formula  system  theory  remark  longitudinal bulk acoustic wave velocity along the c axis, open circuit [km/s]
wurtzite-type AlN with calcium substituted on 8.33% and silicon on 8.33% of the cation sites  (0001) film, biaxial strain ε = -3%, one quasi-random cation arrangement in an Al40Ca4Si4N48 cell  r²SCAN+rVV10  not checked against measurements  11.10